CdNi6Sr4Na (P-3m1) by r2SCAN+rVV10 -> volume 25.7 Å³/atom